Calculated properties

| Compound | System | Method | Result |
|---|---|---|---|
| gaseous SnCl3(NH2)⁺ | doublet, cation of: amidotrichlorotin | ωB97X-D3(BJ) | central atom–ligand distance d(Sn–Cl) 2.241 Å; Sn-N internuclear distance 2.201 Å; minimum Cl-Sn-Cl angle 117 deg; maximum Cl-Sn-Cl angle 118 deg; smallest angle subtended at tin by its chlorine and nitrogen neighbours 99 deg; max. bond angle Cl-Sn-N 100 deg |
| gaseous SnCl(NMe2)3 | - | PBE0-D3(BJ) | coordination bond length Sn-Cl, central atom to ligand 2.371 Å; coordination bond length Sn-N, central atom to ligand 2.006 Å; central Sn atomic charge from intrinsic atomic orbitals 1.43 e; q_Bader(Sn), central atom 2.12 e |
| SnCl4 + Si2H6 → Sn(SiH3)Cl3 + SiH3Cl (silylation, gas phase) | - | ωB97X-D3(BJ) | distance between the Sn and Cl atoms of the reacting bond in the first reactant 2.28 Å; Mayer bond index for the Sn-Cl bond that reacts in the first reactant 1.04; Hirshfeld stockholder charge of the first reactant's tin atom 0.56 e; reactive silicon–silicon bond length in the second reactant 2.33 Å; Mayer bond index of the reacting Si–Si bond of the second reactant 0.95; Hirshfeld partial charge on Si at the reaction site of the second reactant 0.2 e |
| gaseous SnClBr2 | name: dibromochlorotin | ωB97X-D3(BJ) | Sn-Cl internuclear distance 2.318 Å; central atom–ligand distance d(Sn–Br) 2.459 Å; bromine–tin–bromine angle 109 deg; angle subtended at Sn by Br and Cl 107 deg |